Computed values

Crystal; Case; Method; Remark; Projectile's kinetic energy 39 fs into the simulation [eV]; Projectile's kinetic energy 92.3 fs into the simulation [eV]; Projectile's kinetic energy 137 fs into the simulation [eV]; Projectile's kinetic energy 185.2 fs into the simulation [eV]; Projectile's kinetic energy 216.2 fs into the simulation [eV]
β-Si3N4(0001) (clean, reconstructed surface); one impact of a neutral 50 eV Ar atom, at normal incidence, aiming point 0.1 Å from the highest-lying atom (N), impact line 0.10 Å from top N and 1.47 Å from Si 0.6 Å deeper than the top, slab temperature 0 K, depths taken below the host's highest atom, negative above it; r2SCAN molecular dynamics; one trajectory, not a mean; 5.00; 1.08; 2.69; 3.68; 3.84